DFT results

BLYP run on orthorhombic Ti4Cr4CN7 (Amm2, #38) (remark: doubtful: it includes the strain energy of another functional's geometry) finished: formation energy = -0.9 eV per atom
PBE+D3(BJ) run on Re2S3Te (P3m1) finished: ρ = 8.914 g cm⁻³, mean nearest-neighbour distance = 2.443 angstrom, unit cell dimension a = 3.219 angstrom, unit cell dimension c = 12.38 angstrom, average nearest-neighbor distance at the 6-coordinate Re site = 2.480 angstrom